First-principles data

1. Sc2Cu2Zn15 (space group R-3m, rhombohedral): r²SCAN resistivity × MFP, worst axis 18.3 ×10⁻¹⁶ Ω m²
2. Y5In4Al (space group P4/mmm, tetragonal): r²SCAN resistivity × MFP, worst axis 37.9 ×10⁻¹⁶ Ω m²